{"compound": "bare W(110) versus amorphous Si3N4 with 4.3 NH2 and 4.3 NH per nm²", "system": "initial uptake of bis(tert-butylimido)bis(dimethylamido)molybdenum after the inhibitor aniline (100 Pa; a layer with a one-molecule gap in each cell wherever it stays), precursor pressure of 10 Pa", "method": "transition-state theory on optB88-vdW//r²SCAN+rVV10 (no better than guessing on published processes)", "remark": "r2SCAN+rVV10 missed its lab check on sticking probabilities; first steps on ideal surfaces, not a film's selectivity; one patch of a glass that a learned potential made; the slab has a lower form; this approach missed its lab check on selectivity; uptake on W(110) may be too high", "log10 of the uptake rate on W(110) over that on Si3N4 (150 °C)": 2.8, "log10 of the uptake rate on W(110) over that on Si3N4 (250 °C)": 4.0, "log10 of the uptake rate on W(110) over that on Si3N4 (350 °C)": 4.4}